Computed values

compound  symmetry  method  calculated energy gap [eV]
Cs₂SiCl₅I  No. 107  r²SCAN  2.53